CoFe<sub>4</sub>Mn<sub>3</sub> (space group P2/m), P = 5 GPa
functional: DFT (PBEsol)
electronic DOS in a window of about ±0.2 eV centered on the Fermi energy: 1.435 states/eV per atom
spin polarization around the Fermi energy: 30.35 %
largest local spin magnetic moment μ<sub>spin</sub>: 2.142 μ_B